Simulation summary

With r2SCAN, we obtain for an O atom (bonded to 2 In and 2 Ga; to 2 In and 1 Ga without the defect; 3.55 Å from the defect) at interstitial H (charge +1; as a hydroxyl; nearest metals Ga at 2.5 Å, In at 2.7 Å, In at 2.8 Å, Ga at 3.1 Å and In at 3.1 Å) in amorphous form of InGaZnO4 (remark: not checked against measurements; a learned potential made the glass; without the cell's charged background, about 0.2 eV higher per unit of positive charge; with the core hole its sign may differ) an O 1s binding energy shift without final-state effects, relative to the O average in the defect-free film of -0.24 eV and an initial-state chemical shift of the O 1s XPS binding energy from the same atom's defect-free value of 0.42 eV.

With r²SCAN+rVV10, we obtain for CO on the pristine trigonal α-quartz SiO2 (0001) surface closed by siloxane bridges (molecularly adsorbed at 0.70 per nm²) (remark: not checked against measurements) an adsorption energy, negative when adsorption is favourable of -0.13 eV.